compound & symmetry & method & result \\
\hline
MoCu$_{2}$Te$_{4}$ & I$\bar{4}$2m, tetragonal & r²SCAN+rVV10 & enthalpy of formation -0.12 eV atom⁻¹ \\
ZnRhZr & Cmcm, orthorhombic & r2SCAN & interband ε$_{2}$ at 0.5 eV 40; interband ε$_{2}$ at 0.75 eV 32; interband ε$_{2}$ at 1 eV 28; interband ε$_{2}$ at 1.25 eV 23; interband ε$_{2}$ at 1.5 eV 19; interband ε$_{2}$ at 2 eV 14 \\